A neutral Sb atom on Si's site in adsorbate-free Si(001)-(2×1) (surface cell area 2.36 nm²) was studied in rev-vdW-DF2//r²SCAN+rVV10 (remark: r2SCAN+rVV10 missed its lab check), where its energy change on moving the atom from the ninth to the sixth layer equals -0.12 eV.
the intermediate in the aqueous oxidation of the Si-C bond of Si(OH)3-CH3 (a cluster model of a low-k organosilicate) by HO2⁻ (3 further explicit waters, etchant at 1 mol/L, multistep oxidation; at this point: adduct) was studied in ωB97M-V/SMD//B3LYP-D4, where its Si(central)–C(leaving) Wiberg index equals 0.74, its IAO partial charge of the central Si equals 1.77 e and its q<sub>IAO</sub>(leaving C) equals -0.92 e.
Ti-O bond breaking by NH<sub>3</sub>(aq) in TiO<sub>2</sub> modeled as a Ti(OH)<sub>3</sub>-OTi(OH)<sub>3</sub> cluster (pathway with the entering group first bound to the metal, at 1 M etchant with 3 more explicit waters) was studied in LC-ωPBE-D3(BJ)/SMD//B3LYP-D4 (remark: this method missed its lab check; includes the metal's uptake of water; the metal may hold too few waters; forms with a further bridge, which can be much lower, were left out), where its Gibbs free energy of the reactant complex relative to the separated reactants at 25 °C equals -12.8 kJ/mol, its relative Gibbs energy of TS1 (Ti-N formation, 25 °C, separated reactants taken as zero) equals 35.5 kJ/mol, its Gibbs free energy at 25 °C of intermediate Int1 (after the metal binds a new ligand other than water, before bond cleavage) referenced to the infinitely separated reactants equals -2.1 kJ/mol, its Gibbs free energy of the second transition state (H transfer) relative to the separated reactants at 25 °C equals 39.0 kJ/mol, its ΔG of the second intermediate vs. separated reactants (bond intact, new ligand other than H2O on the metal, 25 °C) equals 22.2 kJ/mol and its ΔG‡ for Ti-O bond cleavage via TS3 measured from the separated reactants at 25 °C equals 46.7 kJ/mol.
Within rev-vdW-DF2, the Si-terminated CoSi<sub>2</sub>(111) surface with one Si atom at 6.1 Å depth replaced by Cu (remark: this method missed its lab check on pure metals; the thin clean slab is slightly more stable with its upper planes slid) is found to have a Cu_Si defect formation energy with chemical potentials from solid Cu and solid Si of 1.23 eV.
aqueous [Ga(CH4N2O)(H2O)5]³⁺ (octahedral, singlet, ligand bound by 1 carbonyl O; ligand, in any protonation state: urea) was studied in ωB97M-V/SMD//B3LYP-D4 with no outer waters, where its E<sub>HOMO</sub> equals -10.705 eV, its E(LUMO) (may correspond to a diffuse state) equals 0.123 eV, its solvation energy from a continuum solvent model equals -1834.8 kJ/mol and its dipole moment relative to the centre of mass equals 6.89 D.
Within r²SCAN + Landauer transport, the Σ9(221)[1-10] STGB in CsCl-type RuAl with S substituted for Al (boundary loaded with 1.25 solute atoms per nm²) (remark: this method missed its lab check on pure metals' clean boundaries; may not be converged) is found to have an impurity-induced excess boundary resistance (resistance × area) of 0.048 fΩ m², a RA product of 0.898 fΩ m², a mean electron reflectance of 55.3 % and a G/A (Landauer) of 0.6161 ×10¹⁵ S/m².
the aqueous cleavage of the Si-Si bond of Si(OH)-Si at a corner of a ten-atom cage cut from silicon and capped with H, as on a (111) face (a cluster model of silicon) by F⁻ (explicit solvation by 3 further H2O, 1 mol dm⁻³ etchant, by an associative mechanism) was studied in ωB97M-V/SMD//B3LYP-D4 (remark: this method missed its lab check), where its electronic energy of the pre-reaction complex with respect to the separated reactants equals -48.7 kJ/mol, its ΔE‡_el (separated reactants → TS1, Si-F bond formation) equals -31.2 kJ/mol, its electronic energy of the first intermediate (adduct) relative to the separated reactants equals -40.9 kJ/mol, its ΔE<sub>elec</sub> of INT2 (bond broken, new group on the center) vs. separated reactants equals -20.9 kJ/mol, its electronic energy ΔE of the third TS (transfer of H) measured from the isolated reactants equals 8.9 kJ/mol and its electronic energy ΔE of the product complex referenced to the free reactants equals -100.0 kJ/mol.
Within transition-state theory on rev-vdW-DF2//r²SCAN+rVV10, the reaction N-H* + Ru(tmm)(CO)3 → N-Ru(CO)3(tmm·H)* (Ru(tmm)(CO)3 = tricarbonyl(trimethylenemethane)ruthenium) on amorphous Si<sub>2</sub>N<sub>2</sub>O (1.7 NH<sub>2</sub>/nm², 3.4 OH/nm², 3.4 NH/nm²) (1.18 nm² slab cell, gas phase at 10 Pa) (remark: this method missed its lab check on sticking probabilities; a lower path may exist; its edge-sharing tetrahedra may be unusually reactive; one patch of a glass that a learned potential made; the slab has a lower form; with estimated vibrations) is found to have a decadic logarithm of the rate coefficient in s⁻¹ for reaction out of the adsorbed state at 250 °C of -0.7.
the reaction Ru(EtCp)(dmpd)* → Ru(EtCp)* + dmpd* on Ru(10-11) (dmpd: 2,4-dimethylpentadienyl) was studied in harmonic transition-state theory on r²SCAN+rVV10//rev-vdW-DF2 (remark: the same calculation in rev-vdW-DF2 missed its lab check on barriers; the path may rise further; only an estimate, as no saddle converged), where its log10(k<sub>1</sub>/s⁻¹), forward step, T = 200 °C equals 8.8, its log10(k<sub>1</sub>/s⁻¹), forward step, T = 300 °C equals 9.5, its log10(k<sub>1</sub>/s⁻¹), forward step, T = 400 °C equals 10.0, its log10(k<sub>rev</sub>/s⁻¹) at 300 °C, per site at unit coverages equals -22.7 and its log10 of the reactive sticking coefficient at 300 °C equals 0.0.
Within rev-vdW-DF2//r²SCAN+rVV10, the reaction EtOH → C2H5O* + H* (by C-H scission, with the H going to the surface's N; EtOH = ethanol) on bare (100) face of TiN (1.16 nm² surface unit cell) (remark: not checked against measurements) is found to have a ΔE<sub>r</sub> for forming the adsorbed products from the non-interacting reactants of 0.35 eV.
Within r²SCAN + Landauer transport, the interface between N-terminated rocksalt TaN(111) and fcc Cu(111) (stacking from bottom to top, 9:13 coincidence cell, strain ≤ 1.2%, close-packed rows rotated by 14° from one crystal to the next) (remark: this method missed its lab check on sharp joins of pure metals; an idealized interface) is found to have a RA product of 2.51 fΩ m², a mean electron reflection coefficient for incidence from the bottom TaN layer of 81.8 %, an average reflection probability R for electrons incident from the upper Cu side of 72.3 % and a G/A (Landauer) of 0.3075 ×10¹⁵ S/m².
Within r²SCAN+rVV10, the etch step (*Si)2(*SiH)SiH + CF2(g) → (*Si)(*SiH)SiH-CF2-*Si (CF2 inserting into the Si-Si back bond) on Si(100)-(2×1):H with one H on each dimer atom (surface unit cell of 1.18 nm²) (remark: not checked against measurements) is found to have a reactant adsorption energy before reaction (negative means binding) of -0.20 eV and an E(product) − E(separated reactants) of -1.79 eV.
The reaction WCl5 → WCl4* + Cl* at a full inhibitor layer of bis(dimethylamino)dimethylsilane (bound by SiMe2(NMe2)2 → SiC4H12N* + C2H6N*; 1.3 per nm²) on clean W(110) (1.48 nm² slab cell, gas phase at 10 Pa) was studied in transition-state theory on optB88-vdW//r²SCAN+rVV10 (remark: not checked against measurements; from a constrained structure, not a true saddle; the adsorbed precursor is ionized, so this holds only at about one per cell; the rate leaves out the wait in a deeper state, so may be far too fast; the top may be a constrained point on the way into the layer; with estimated vibrations), where its base-10 logarithm of the per-site net rate in s⁻¹ at 250 °C, assuming no competing reactions equals 4.1, its base-10 logarithm of the per-site net rate in s⁻¹ at 400 °C, assuming no competing reactions equals 4.0 and its base-10 logarithm of the per-site net rate in s⁻¹ at 550 °C, assuming no competing reactions equals 3.9.
gaseous ZnMe(OiPr)⁻ (doublet, anion of: isopropoxo(methyl)zinc) was studied in ωB97X-D3(BJ) (remark: the ion is at best metastable), where its E<sub>ZPE</sub> equals 3.567 eV.
the reaction Hf(NH2)* → Hf* + NH2* on Hf/N-terminated HfN(100) was studied in r²SCAN+rVV10//rev-vdW-DF2 (remark: this method puts whole depositions too far uphill; the program warned about an electronic state), where its energy change of the surface reaction, each species adsorbed on its own equals 0.98 eV.
the reactant complex of the gas-phase ligand exchange Ni(CH2CHCH2)Cp + Al(CH3)3 → Ni(CH2CHCH2)(CH3) + Al(CH3)2Cp (in the singlet electronic state) was studied in r²SCAN-D4//ωB97X-D3(BJ) (remark: not checked against measurements), where its enthalpy change from the free reactants at 298 K equals -26.7 kJ/mol.
tetragonal P42/nmc HfO<sub>2</sub> with Sn substituting 25% of the cations (zero pressure, one Hf<sub>24</sub>Sn<sub>8</sub>O<sub>64</sub> SQS) was studied in DFT (LDA) (remark: not checked against measurements; the tetragonal cell is distorted, and is tetragonal only on average), where its short lattice constant of the pseudocubic cell equals 5.012 Å, its length of the middle pseudocubic axis equals 5.032 Å and its pseudocubic long-axis length equals 5.191 Å.
Within scalar-relativistic PBE0, an isolated pair of neutral I and Re atoms (lowest electronic state found, relative to the separate atoms) (remark: not checked against measurements) is found to have a two-body interaction energy at 0.9 Å separation of 495.0 eV, a two-body interaction energy at 1 Å separation of 316.5 eV and a two-body interaction energy at 1.1 Å separation of 205.5 eV.
Within r²SCAN ΔSCF on r²SCAN+rVV10 geometries, a Cl atom (in Cl3MoO; bonded to Mo, and to Ni of the surface; one of 2 alike) of reacted MoOCl4 (split into Cl3MoO (on Ni and Si) and Cl (on Si)) on bare NiSi(010), in the setting Pnma, whose b is the shortest axis (coverage 0.89 per nm²) (remark: its lab check passed, but had no case like this; the thin slab distorts; the surface is metastable, as it has a lower form; other products may be lower) is found to have a BE(Cl 2p3/2) relative to the Fermi edge with single-line experimental calibration of 198.04 eV.
the O-site N dopant in amorphous InGaZnO (In/Ga/Zn = 2/1/1) (E<sub>F</sub> = E<sub>CBM</sub>, μ referenced to ½N<sub>2</sub> and ½O<sub>2</sub>) was studied in HSE06 (relaxed in HSE06) (remark: a learned potential made the glass; not checked against measurements, and a related check on crystals missed), where its standard deviation of the defect formation energy across sites (q = +1) equals 0.41 eV, its standard deviation of the defect formation energy across sites (q = 0) equals 0.21 eV and its standard deviation of the defect formation energy across sites (q = -1) equals 0.26 eV.
S<sub>O</sub> in bixbyite indium oxide (net spin moment: 1 μB for charge +1, 0 μB for charge 0) was studied in hybrid DFT (HSE06) (remark: one charge is never the lowest (negative U); such values missed their lab check), where its reorganisation energy λ for q = +1, starting at the q = 0 equilibrium geometry equals 0.84 eV, its S (q = +1, from the q = 0 geometry) equals 29, its effective harmonic phonon energy of the q = +1 potential energy curve in the +1/0 configuration coordinate diagram equals 24 meV, its reorganisation energy λ for q = 0, starting at the q = +1 equilibrium geometry equals 1.34 eV, its S (q = 0, from the q = +1 geometry) equals 41 and its effective harmonic phonon energy of the q = 0 potential energy curve in the +1/0 configuration coordinate diagram equals 30 meV.
Within optB88-vdW//r²SCAN+rVV10, the reaction OctSH → C8H17S* + H* (by S-H scission, opening one of the surface's Si-O bonds; OctSH = 1-octanethiol) on a-SiO<sub>2</sub> (4.1 OH/nm²) (2.90 nm² surface unit cell) (remark: r2SCAN+rVV10 missed its lab check on barriers; a lower path may exist; one patch of a glass that a learned potential made; the slab has a lower form) is found to have an E<sub>a</sub> from the adsorbed state of 1.90 eV and an apparent activation energy relative to the separated reactants of 0.58 eV.
RP Sr<sub>5</sub>Ti<sub>4</sub>O<sub>13</sub> ((001) film at 0% biaxial strain, space group Ccc2, the ideal Ruddlesden-Popper cell's axes a ≤ b) was studied in DFT-PBEsol (remark: not checked against measurements; functionals disagree on whether it's polar; the cell is polar, so this may be a frozen ferroelectric's response), where its ionic polarization calculated from formal charges equals 2.6 μC cm⁻².
Within ωB97M-V//ωB97X-D3(BJ), the gas-phase dissociation GeCl2(OEt)⁻ → GeCl2⁻ + OEt (remark: not checked against measurements; a structure keeps a stray imaginary mode) is found to have a 0 K dissociation energy of 3.73 eV.